When trigonal CuAl2CGe in P3m1 is calculated with DFT-PBE (remark: doubtful), the density is 4.457 g/cm³, the mean distance to the nearest neighbour is 2.200 Å, the lattice constant a is 3.487 Å, the lattice constant c is 7.152 Å and the mean distance from the Cu site to its 15 nearest neighbours is 3.007 Å. We ran RPBE on orthorhombic GaIn2As3 in Cmcm (at p = 6 GPa) and found that its density of states within about 0.4 eV of the Fermi level is 0.472 states/eV per atom. We ran DFT-PBEsol on monoclinic CoPtAl5 in Cm and found that its volume is 14.2 Å³/atom. When tetragonal YOCl in P4/nmm is calculated with DFT (LDA), the theoretical smallest direct gap is 4.814 eV.